Computed values

AuNiLa<sub>2</sub>Ge<sub>4</sub> (space group Amm2, no. 38) was studied in GGA-PBEsol, where its volume equals 20.2 Å^3/atom.